First-principles data

HSE06 gives an O atom (bonded to 2 Si at 1.61 to 1.70 Å with an angle of 160°; 1.7 Å from the defect's centre; at the Si/SiO2 interface at the channel's lower face) at a Si dangling bond (backed by two Si and one O) (charge -1; 0.1 Å into the Si from the Si/SiO2 interface at the channel's lower face) in a stack of ZrO₂/SiO₂ bilayer on (001) silicon (remark: one small model of the interface) an intrinsic-atomic-orbital (IAO) charge of O (ground state) of -0.90 e.
HSE06 gives an O atom (bonded to 1 Ga at 2.05 Å, 2 Zn at 2.05 to 2.13 Å and 1 In at 2.09 Å; 2.9 Å from the defect's centre; 6.2 Å into the amorphous InGaZnO4 from the interface) at an O vacancy with added F (charge +1; 3.5 Å into the amorphous InGaZnO4 from the interface) in a stack of atomistic model 2 of the all-amorphous SiO₂-on-InGaZnO₄ stack (remark: one small model of the interface) an intrinsic-atomic-orbital (IAO) charge of O (ground state) of -1.03 e.